{"compound": "GaP(110) (F-43m)/RuSi(110) (P213)", "method": "r2SCAN+rVV10 with HSE06 band edges", "valence-band edge of GaP above that of RuSi [eV]": -0.98, "conduction-band edge of GaP above that of RuSi [eV]": 0.54}
{"compound": "Pnma SnS(100) on P63mc CdS(10-10)", "measured": "the interface of SnS with CdS: valence band offset 1.34 eV (SnS's edge is the higher, film, electrodeposited SnS on chemical bath CdS, XPS), conduction band offset 0.24 eV (SnS's edge is the higher, film, electrodeposited SnS; from valence offset and gaps, XPS)", "method": "r2SCAN+rVV10 with dielectric-dependent hybrid r2SCAN band edges", "remark": "this method missed its lab check", "valence-band edge of SnS above that of CdS [eV]": 1.41, "conduction-band edge of SnS above that of CdS [eV]": -0.02}